{"compound": "Sc2Co3Ga", "space_group": "P6_3/mmc, no. 194", "system": "(10-10)-oriented surface, film thickness 8.6 Å", "method": "r²SCAN", "electron work function [eV]": 3.53}
{"compound": "Mg8Ga", "space_group": "I4/mmm", "system": "(001) surface, 6.6 Å film", "method": "SOGGA", "electron work function [eV]": 3.53}
{"compound": "AlCu", "system": "thin film exposing the (010) face, roughly 8 angstroms thick, using the ordered phase's crystallographic axes, outermost aluminum atoms replaced by titanium", "method": "r²SCAN", "electron work function [eV]": 4.54}
{"compound": "Y3InS", "space_group": "Cmcm", "system": "(100) surface, 5.8 Å film", "method": "HSE06", "electron work function [eV]": 2.88}
{"compound": "Ag9Cu", "space_group": "Pmmm", "system": "(110) surface, 4.6 Å film", "method": "HSE12s", "electron work function [eV]": 4.51}
{"compound": "arsenopyrite-type FeAsSe", "system": "(010)-oriented surface, film thickness 8.7 Å", "method": "PBEsol", "electron work function [eV]": 4.73}
{"compound": "LaAu2ZnAl2", "space_group": "P-3m1, no. 164", "system": "(11-20)-oriented surface, film thickness 6.6 Å", "method": "r²SCAN", "electron work function [eV]": 4.05}
{"compound": "TaNbGe", "space_group": "Pnma, no. 62", "system": "(001)-oriented surface, film thickness 12.7 Å", "method": "r2SCAN+SOC", "electron work function [eV]": 4.27}
{"compound": "PtCu", "space_group": "Pmc21", "system": "(110) surface, 4.5 Å film", "method": "r²SCAN", "electron work function [eV]": 5.35}
{"compound": "HfZrSn", "space_group": "P4/nmm, no. 129", "system": "(001)-oriented surface, film thickness 7.9 Å", "method": "HSE03", "electron work function [eV]": 3.69}
{"compound": "ordered Hf2In0.5Ga0.5N", "space_group": "P-6m2, no. 187", "system": "(11-20)-oriented surface, film thickness 8.0 Å", "method": "PBEsol", "electron work function [eV]": 3.46}
{"compound": "Y6AsSe5", "space_group": "C2/m", "system": "(010) surface, 18.1 Å film", "method": "r²SCAN", "electron work function [eV]": 2.62}